Eliashberg theory (on r2SCAN's linear response, with PBEsol's spin-orbit correction) predicts that Hf$_5$Ge$_3$ [P6$_3$/mcm] has a Sommerfeld constant from r2SCAN with any spin-orbit coupling correction included of 8.66 mJ/(mol K²), a superconducting transition temperature from anisotropic Eliashberg theory in r2SCAN, including any correction for spin-orbit coupling of 0.0 K, an electron-phonon coupling constant of 0.27, a superconducting critical temperature T$_c$ from the isotropic Eliashberg equations of 0.0 K, a λ⟨ω²⟩ (r2SCAN, with any SOC correction) of 69 meV² and a logarithmic average phonon frequency ω$_{log}$ in r2SCAN, including any spin-orbit correction of 13.8 meV.
HSEsol predicts that Pb$_3$CaSe$_4$ [Cmmm] (remark: without LO-TO splitting) has a top zone-centre optical mode of 183 cm⁻¹.